Within DFT (r2SCAN), calcium magnesium arsenide (CaMg2As2) in P-3m1 is found to have an average static dielectric constant of 13.9, a mean polar phonon frequency of 33 meV and an average phonon energy ⟨ħω⟩ of 23 meV.